{"compound": "bare monoclinic ZrO2(001)", "system": "ordered monolayer of the thiol C18H38S (R-SH → RS* + H*, R = octadecyl, H* on a surface anion)", "method": "optB88-vdW on rev-vdW-DF2 geometries", "remark": "this kind of calculation missed its lab check; at one density or more, includes a rearrangement of the surface", "surface coverage giving the lowest energy per molecule, out of 2.48 and 3.73 [molecules/nm²]": 3.73}